PBEsol run on VC, (001) film, about 8 Å thick, with Ti for the outermost V finished: E_vac − EF = 4.1 eV
PBE run on β-Co(111) surface, 4.0 Å thick finished: E_vac − EF = 3.4 eV [experiment: Co (fcc, Fm-3m): work function 5 eV]